DFT results

Calculations on SrZrCO (P3m1) with MACE-MPA-0 (machine-learned potential) yield a Hill shear modulus of 23.40 GPa, an E_Hill of 64.82 GPa, an elastic stiffness coefficient c11 of 127.5 GPa, an elastic stiffness coefficient c12 of 72.21 GPa, an elastic stiffness coefficient c13 of 73.37 GPa and an elastic stiffness coefficient c33 of 154.6 GPa.
Calculations on HfN3NbZr (Imm2) with MACE-MPA-0 (machine-learned potential) yield a Hill shear modulus of 98.72 GPa, an E_Hill of 264.0 GPa, a Poisson's ratio from the Hill-averaged bulk and shear moduli of 0.337, a speed of sound (longitudinal, polycrystalline) of 6.472 km/s, a v_t (polycrystal) of 3.207 km/s and a Θ_D (elastic) of 472.5 K.
Calculations on ordered Nb0.5Ta0.5Si (Pmmm) with PET-OMat-S (machine-learned potential) yield a Hill shear modulus of 76.18 GPa, an E_Hill of 198.1 GPa, a Poisson's ratio from the Hill-averaged bulk and shear moduli of 0.300, a speed of sound (longitudinal, polycrystalline) of 5.568 km/s, a v_t (polycrystal) of 2.976 km/s and a Θ_D (elastic) of 393.4 K.
Calculations on In3AlGaSb5 (Cm) with MACE-MPA-0 (machine-learned potential) yield a Hill shear modulus of 20.23 GPa and an E_Hill of 52.68 GPa.
With PET-OMAD-S (machine-learned potential), we obtain for ordered Sn0.0625Ge0.0625Si0.875 (P-42m) a Hill shear modulus of 45.30 GPa, an E_Hill of 114.8 GPa, an elastic stiffness coefficient c11 of 125.7 GPa, an elastic stiffness coefficient c12 of 60.25 GPa, an elastic stiffness coefficient c13 of 60.22 GPa and an elastic stiffness coefficient c33 of 126.3 GPa.
With PET-OMAD-S (machine-learned potential), we obtain for Al7CuTaW2 (Cm) a Hill shear modulus of 90.19 GPa and an E_Hill of 224.9 GPa.
Calculations on B2 CuPd with PET-OMAD-S (machine-learned potential) yield a Hill shear modulus of 47.60 GPa, an E_Hill of 130.5 GPa, an elastic stiffness coefficient c11 of 184.9 GPa, an elastic stiffness coefficient c12 of 159.4 GPa, an elastic stiffness coefficient c44 of 105.3 GPa and a Poisson's ratio from the Hill-averaged bulk and shear moduli of 0.370.
With MACE-MPA-0 (machine-learned potential), we obtain for CuSbSe2O8 (Pm) a Hill shear modulus of 14.63 GPa, an E_Hill of 37.47 GPa, a Poisson's ratio from the Hill-averaged bulk and shear moduli of 0.281, a speed of sound (longitudinal, polycrystalline) of 3.415 km/s, a v_t (polycrystal) of 1.886 km/s and a Θ_D (elastic) of 249.1 K.